Task: estimate the EAM (force field) result for Ni<sub>7</sub>Fe (space group Cmmm).
Answer: bulk modulus 170 GPa

Q: What does PET-OMAD-S (machine-learned potential) give for VIn<sub>2</sub>PO<sub>8</sub> (space group Amm2) (+2.4% biaxial strain in the (001) plane)?
A: The cell volume per atom is 13.2 Å³/atom.

Q: What does PBE+D2 give for fluorite-type SiO<sub>2</sub> (space group Fm-3m)?
A: The computed energy gap is 1.81 eV.
Measurements on SiO2 (phase not stated) find a band gap of 9.0 eV (indirect).

Q: What does HSE03 give for cubic perovskite TiBaO<sub>3</sub> (-2.4% uniaxial strain along [110])?
A: The computed lowest direct band-gap energy E<sub>dir</sub> is 2.917 eV.
Experiment gives unstrained TiBaO3 (Pm-3m) a band gap of 3.41 eV (thermal gap from high-temperature equilibrium conductivity (above 600 C), conductivity minimum vs PO2).

Task: estimate the GGA-PBE result for Zn<sub>5</sub>MgO<sub>6</sub> (space group P31m) (-2.25% biaxial strain in the (0001) plane, other dimensions held).
Answer: conduction-band effective mass 0.20 m0

Q: What does GGA-PBE give for potarite (HgPd) (space group P4/mmm) (+3% biaxial strain in the (001) plane)?
A: The lowest optical-branch frequency at the BZ center (negative for an imaginary mode) is 118.8 1/cm.

Task: estimate the GGA-PBE result for Ru (space group Fm-3m).
Answer: density of electronic states g(E) within roughly 0.2 eV on either side of the Fermi level 1.051 states/eV per atom and mean Fermi velocity ⟨v<sub>F</sub>⟩ 6.956 10⁵ m/s

Q: What does r²SCAN give for Ag<sub>2</sub>KBN<sub>2</sub> (space group I4/mmm)?
A: The cell volume per atom is 15.1 Å³/atom.